crystal, case, functional, remark, adsorbate binding energy Eb (more negative = stronger binding) [eV]
"CoCp2 adsorbed on dried amorphous SiO2, with strained, exposed Si and 1.4 free OH per nm²", "coverage 0.69 per nm², intact", r2SCAN+rVV10, "this method missed its lab check; one small patch, and a learned potential made the glass; the surface is metastable, as it has a lower form", -0.98